First-principles data

Calculations on the (110) surface of HfMn2B4 (Immm) with r2SCAN yield a workfunction of 4.26 eV.

Calculations on In3NbS6 (I-4m2) with r²SCAN+rVV10 yield a mass density of 4.53 g/cm^3, a decomposition energy ΔE_d (compound minus competing phases) of 103 meV per atom, an atomization energy per atom of 4.13 eV per atom and a DOS at E_F of 0.22 per eV per atom.

With derived from the RPA on a second structure type (on r²SCAN's orbitals), we obtain for lithium bromide (P6_3/mmc) an absolute value of the energy difference with respect to the NaCl-type structure in the random-phase approximation of 9 meV per atom.

Calculations on CoInTeO5 (P-1) with r²SCAN+U+rVV10 yield a maximum magnetic moment on an individual atom of 2.57 μB, a saturation magnetic polarisation J_s of 0.00 T and a FM stabilisation energy against the most favourable competing order of -19 meV per magnetic atom.

With r²SCAN+rVV10, we obtain for GeV2S5 (C222) a net spin moment of 0.00 μB/atom.

With r²SCAN+rVV10, we obtain for Ca2Bi2SiO4(PO4)2 (P1) a first-stage gravimetric O2 release capacity of 1.9 %.

Calculations on AgCo2InTe6 (P2_1) with r²SCAN+rVV10 yield a volume of 26.6 A^3/atom.

Calculations on Fe8Be8AlSi7 (I4mm) with r2SCAN yield a net spin moment of 0.00 μB/atom.